PBE predicts that a rocksalt thallous iodide(110) slab (12.6 Å thick film) has an electron affinity (EA) of 3.22 eV. Measurements on TlI (Cmcm) find an electron affinity of 3 eV (p-type).
PBEsol gives a NaLiSe(110) slab [F-43m] (18.4 Å thick film) (remark: doubtful: the cells may differ in a second way, such as a distortion that only some of them made, so their differences needn't come from the stated change) an electron affinity (EA) of 2.25 eV.
MS2 predicts that a 2D sheet of BP (boron monophosphide) has an electron affinity (EA) of 3.98 eV.
WC predicts that a CuPt-ordered Ga2PAs(11-20) slab (6.0 Å thick film) has an electron affinity (EA) of 4.94 eV.
HSE06 predicts that a (010)-oriented surface of ZrO2 (zirconium oxide) [Pnma] (4.0 Å thick film) has an electron affinity (EA) of 2.29 eV. In the lab, ZrO2 (phase not stated) shows an electron affinity of 2.5 eV.
MS2 predicts that a (110)-oriented surface of SnS2 (stannic sulfide) [I-42d] (7.8 Å thick film) has an electron affinity (EA) of 4.68 eV. Experiment gives SnS2 (P-3m1) an electron affinity of 4.16 eV (single crystal, 300 K, slight surface contamination, possible band bending, XPS and IPES).
PBE+D3 gives the (110) surface of MgTe [F-43m] (20.7 Å film) an electron affinity (EA) of 2.97 eV.
PBE+D3 gives the (100) surface of GeSiO4 [Cmmm] (9.2 Å film) an electron affinity (EA) of 5.71 eV.
PBEsol predicts that a (110)-oriented surface of HfZrO4 (hafnium zirconate) [I41/a] (5.4 Å thick film) has an electron affinity (EA) of 2.39 eV.
PBEsol+D3 predicts that a 2H-indium monoarsenide(10-10) slab (11.2 Å thick film) has an electron affinity (EA) of 4.13 eV. In the lab, InAs (F-43m) shows an electron affinity of 4.9 eV (300 K).
HSE06@PBE gives a thin (100)-oriented layer of GaAlO3 (film thickness ~12 Å, plane indexed on the ordered lattice) an electron affinity (EA) of 3.18 eV.
HSE06@PBE predicts that the (101) surface of defect stannite ZnIn2Se4 [I-42m] (10.5 Å film) has an electron affinity (EA) of 4.57 eV.
HSE06@PBE predicts that a sheet of beta-TeO2 [Pbca] (1 layer) has an electron affinity (EA) of 3.08 eV.
PBEsol predicts that the (11-20) surface of Cd2ZnSTe2 [P3m1] (6.5 Å film) has an electron affinity (EA) of 3.83 eV.
rev-vdW-DF2 predicts that a sheet of CdH2O2 [P-3m1] (4 layers) has an electron affinity (EA) of 2.73 eV.
r²SCAN predicts that a 2D sheet of GeSSe [P2/m] (5L) has an electron affinity (EA) of 5.86 eV.
PBE predicts that a GaAl3N4(11-20) slab [P3m1] (6.3 Å thick film) has an electron affinity (EA) of 3.39 eV.
HSE06@PBE gives a sheet of Ge2SbAlS5 [P3m1] (1 layer) (remark: doubtful) an electron affinity (EA) of 4.05 eV.
HSE06 gives a (010)-oriented surface of InBr (indium monobromide) [Cmcm] (12.1 Å thick film) an electron affinity (EA) of 2.88 eV.
PBE predicts that the (11-20) surface of Ca2NH [P-3m1] (5.3 Å film) has an electron affinity (EA) of 1.87 eV.
HSE06 gives a B4 magnesium monoxide(10-10) slab (5.7 Å thick film) an electron affinity (EA) of 2.27 eV. Experimentally, MgO (Fm-3m) has an electron affinity of 1.2 eV.
r²SCAN gives the (010) surface of SnPb2Mg3Se6 [C2/m] (18.5 Å film) an electron affinity (EA) of 3.41 eV.
r2SCAN+D3(BJ) gives a 2D sheet of β-gallium monoselenide [P63/mmc] (1-layer slab) an electron affinity (EA) of 3.60 eV. Experiment gives GaSe (phase not stated) an electron affinity of 3.35 eV.
PBE0@PBE predicts that a sheet of Sn2SSe [Pmc21] (1 layer) has an electron affinity (EA) of 2.72 eV.
HSE06@PBE gives a sheet of WMoTe4 [Pmma] (1 layer) an electron affinity (EA) of 3.26 eV.
r²SCAN gives a ScGa3C3(11-20) slab [P-6m2] (8.6 Å thick film) an electron affinity (EA) of 3.45 eV.
PBE predicts that a 2D sheet of GaGeTe (gallium germanium telluride) has an electron affinity (EA) of 4.26 eV.
LDA gives a sheet of SnO [Pnma] (1 layer) an electron affinity (EA) of 3.18 eV. In experiments on SnO (P4/nmm), the electron affinity is 3.8 eV (printed film about 4 nm thick, UPS).
PBEsol predicts that a (001)-oriented surface of ScAlO3 (scandium orthoaluminate) [C2/m] (5.8 Å thick film) has an electron affinity (EA) of 3.26 eV.
PW91 gives the (101) surface of SrFe2As2 [I4/mmm] (3.7 Å film) (remark: doubtful) an electron affinity (EA) of 4.20 eV.
PW91 gives a C3Si(11-20) slab [R3m] (5.7 Å thick film) an electron affinity (EA) of 4.52 eV.
PBE predicts that a 2D sheet of Ge2NCl [Pmn21] (2L) has an electron affinity (EA) of 4.38 eV.